GW (G₀W₀@r2SCAN) run on AgSnCl3 (space group P1) finished: calculated energy gap = 4.4 eV